When the reaction AsH2C(CH3)3(g) → AsHC(CH3)3* + H* (dissociative adsorption; AsHC(CH3)3 goes to the Ge rest atom and H to the Ge adatom) at an adatom and the nearest rest atom (bare Ge and bare Ge) on clean Ge(111) 2×2 surface with Ge adatoms (1.66 nm² simulation cell) is calculated with r2SCAN+rVV10, the transition-state interatomic distance of the As–Ge bond made in the reaction is 2.52 angstrom, the transition-state interatomic distance of the H–Ge bond made in the reaction is 1.92 angstrom, the d(As–H) at the TS (bond cleaved) is 1.72 angstrom and the lower bound on the magnitude of the imaginary frequency at the transition state is 190 cm⁻¹.